Simulation summary

* hydroxylated α-cristobalite SiO2(101) surface with a single-silanol density of 4.9 OH/nm², etch step (*CH2)2(*O)SiF + HF(g) + H2O(g) → (*CH2)(*O)SiF2 + *CH3 + H2O(g) (HF breaking the Si-C back bond, with H2O as the proton's relay; CH2 in place of two of the site's O neighbours), cell area 1.63 nm²: HSE06-D3(BJ)//r²SCAN+rVV10 (remark: r2SCAN+rVV10 missed its lab check on barriers) activation barrier (from the adsorbed state) 2.31 eV, transition-state energy (relative to the separated reactants) 1.03 eV, reverse barrier (from the adsorbed products) 2.38 eV